Computed values

[r2SCAN+rVV10] C2CoLu (P4/nmm, tetragonal): formation energy = -0.4 eV/atom
[vdW-DF2] PdRu6Sn4 (P3m1, trigonal), pressurized to 6 GPa: density of states within about 0.4 eV of the Fermi level = 1.051 states/eV per atom, spin polarisation near the Fermi level = -11.23 %, largest spin moment on one atom = 1.040 μB
[r2SCAN+rVV10] VSnPtS6 (P3m1): largest spin moment on one atom = 1.367 μB
[AM05] Cl4Rb2S (I4/mmm, tetragonal): volume = 34 Å³/atom
[PBEsol+DMFT] TiSHI (R3m): largest lasting moment of a d shell in the paramagnet = 0.041 μB, largest instantaneous moment of a d shell = 1.524 μB
[PBEsol] Ag3P11 (Cm, monoclinic), pressurized to 4.5 GPa: hole mass (harmonic mean over directions) = 0.324 m_e
[N12] ZrMn2Zn3 (P4/mmm), -3% biaxial strain in the (001) plane, other dimensions held: computed band gap = 0.0 eV
[r2SCAN+rVV10+SOC] BrLuO (Pmmn, orthorhombic) (remark: doubtful): hole mass (harmonic mean over directions) = 0.870 m_e
[HSE06] GeSc2Se4 (P-1, triclinic): volume = 24 Å³/atom
[SevenNet-0 (machine-learned potential)] Al2As3Bi3Ga4 (P3m1, trigonal), +5.4% shear deformation between [11-20] and [0001]: energy relative to the unstrained cell = 3.766 meV/atom, shear stress = 0.776 GPa
[r2SCAN] Hf5O2Zn2Zr (Amm2, orthorhombic), pressurized to 16 GPa: volume = 15 Å³/atom
[BEEF-vdW] CCrN2V2 (Fmmm, orthorhombic), (001) biaxial strain, ε∥ = +1%, ε⊥ = 0: density of states within about 0.4 eV of the Fermi level = 0.716 states/eV per atom, largest spin moment on one atom = 1.587 μB
[HSE06] AlB4Ga (Fddd, orthorhombic): density of states within about 0.4 eV of the Fermi level = 0.115 states/eV per atom
[PBEsol] KNp2Te6 (Immm, orthorhombic), (001) biaxial strain, ε = +1%: density of states within about 0.2 eV of the Fermi level = 1.750 states/eV per atom, spin polarisation near the Fermi level = 91.27 %, energy relative to the unstrained cell = 1.622 meV/atom, mean in-plane stress, positive in tension = 0.866 GPa
[PET-OMAD-S (machine-learned potential)] Nb3CAs (Cmcm), on the lattice of V3CAs: shear modulus (Hill average) = 190.2 GPa, Young's modulus (Hill average) = 508.7 GPa, Poisson's ratio (Hill average) = 0.337, longitudinal speed of sound in a polycrystal = 8.645 km/s, transverse speed of sound in a polycrystal = 4.287 km/s, elastic Debye temperature = 630.5 K
[PBEsol] Ag3Cu3Ti2 (Pmm2, orthorhombic), (001) biaxial strain, ε = +2.4%: density of states within about 0.2 eV of the Fermi level = 0.703 states/eV per atom, energy relative to the unstrained cell = 10.25 meV/atom, mean in-plane stress, positive in tension = 5.019 GPa
[LDA] Ga2STe2 (C2/m, monoclinic), +3.6% shear deformation between [001] and [010]: computed smallest direct gap = 0.878 eV
[PET-OMat-S (machine-learned potential)] δ-Al3Pd2: volume = 16 Å³/atom
[PET-OMat-S (machine-learned potential)] AgSbZr (Pnma, orthorhombic): bulk modulus = 93 GPa
[vdW-DF-cx] MgO6Zn5 (C222, orthorhombic), (010) biaxial strain, ε = -1.6%: hole mass (harmonic mean over directions) = 0.577 m_e
[BLYP] LaHfSbO6 (P312) (remark: without LO-TO splitting): highest zone-center phonon frequency = 618 cm-1
[HSE06@PBE] Bi4GeSnTe8 (Cm, monoclinic), uniaxial strain ∥ [010]: +1.5% (remark: doubtful: the k-points may have missed a band edge, or a crossing of bands): computed smallest direct gap = 0.298 eV
[PBEsol] CSi4Sn (Imm2, orthorhombic), (001) biaxial strain, ε = -3.6% (remark: doubtful): energy relative to the unstrained cell = 25.26 meV/atom
[r2SCAN] Ga2Ru (Fddd, orthorhombic), (001) biaxial strain, ε = -0.5%: computed smallest direct gap = 1.105 eV
[PBEsol] MoCu3RuNi3 (Amm2): net magnetic moment = 0.1 μB/atom
[HSE03+SOC] Au3In2Ni4 (C2/m, monoclinic), (001) biaxial strain, ε = -2%: density of states within about 0.2 eV of the Fermi level = 0.307 states/eV per atom
[HSE06] Al2In4NP5 (Pm, monoclinic): computed band gap = 0.5 eV
[r2SCAN] CdHg5SSe5 (P3m1, trigonal): volume = 29 Å³/atom
[HISS] Ge4HfPt4Zr2 (Immm, orthorhombic): density of states within about 0.4 eV of the Fermi level = 0.201 states/eV per atom
[LDA] CrMoW2 (P4/mmm, tetragonal): density of states within about 0.2 eV of the Fermi level = 0.580 states/eV per atom, mean Fermi velocity = 5.203 10⁵ m/s
[r2SCAN] Al4BaGe4Sr (Cmmm, orthorhombic), +3% shear deformation between [100] and [001] (remark: doubtful: it relaxed to a cell whose proportions differ from the given one's by over 8%): density of states within about 0.2 eV of the Fermi level = 0.158 states/eV per atom, energy relative to the unstrained cell = 2.336 meV/atom, shear stress = 1.096 GPa
[HSE06] Pb4SrTe5 (R-3m, rhombohedral), (0001) biaxial strain, ε = +1.6%: computed smallest direct gap = 1.464 eV